Computed values

reaction MoH2Cp2* → MoHCp2* + H* on Mo(110) precovered with 1.7 (Cp) per nm², A = 1.75 nm² / harmonic transition-state theory on optB88-vdW//rev-vdW-DF2 (remark: the same calculation in rev-vdW-DF2 missed its lab check on clean surfaces' barriers; an adsorbate's ring lies on the surface, and has nearly left its metal; may be too fast, as any rise to the separated fragments isn't counted) / log₁₀ of the forward rate constant k_f (s⁻¹) at 200 °C 11.1 / log₁₀ of the forward rate constant k_f (s⁻¹) at 300 °C 11.4 / log₁₀ of the forward rate constant k_f (s⁻¹) at 400 °C 11.7
SiH2Cl2* dissociation to SiH2Cl* + Cl* on the (112) face of Si-terminated tetragonal WSi2 carrying 4.8 CH3 per nm², A = 1.24 nm² / harmonic transition-state theory on r2SCAN+rVV10//rev-vdW-DF2 (remark: the same calculation in rev-vdW-DF2 missed its lab check on clean surfaces' barriers; the barrier may be too high, as the path starts above the reactants' lowest state; the layer rearranges into a higher form than its reference, and a lower one may exist) / log₁₀ of the forward rate constant k_f (s⁻¹) at 200 °C -7.1 / log₁₀ of the forward rate constant k_f (s⁻¹) at 300 °C -3.8 / log₁₀ of the forward rate constant k_f (s⁻¹) at 400 °C -1.5 / log10 of the reactive sticking coefficient at 300 °C, neglecting site blocking by the layer -17.5
the reaction SiHCl3* → SiHCl2* + Cl* on Rh(100) / harmonic transition-state theory on RPBE//rev-vdW-DF2 (remark: it probably has a faster way to split; further bonds break past the saddle; the reactant is unbound in this method, so this means little) / log₁₀ of the forward rate constant k_f (s⁻¹) at 200 °C 9.9 / log₁₀ of the forward rate constant k_f (s⁻¹) at 300 °C 10.3 / log₁₀ of the forward rate constant k_f (s⁻¹) at 400 °C 10.6
surface step Ir(cyclo[CH2CH2CHCHCH2CHCHCH])(C5H4Me)* → Ir(C5H4Me)* + cyclo[CH2CH2CHCHCH2CHCHCH]* on Ir(100) / harmonic transition-state theory on RPBE//rev-vdW-DF2 (remark: an adsorbate's ring lies on the surface, and has nearly left its metal; close to its periodic image, so may depend on the cell's size; DFT didn't follow the whole path) / log₁₀ of the forward rate constant k_f (s⁻¹) at 200 °C 0.8 / log₁₀ of the forward rate constant k_f (s⁻¹) at 300 °C 2.9 / log₁₀ of the forward rate constant k_f (s⁻¹) at 400 °C 4.4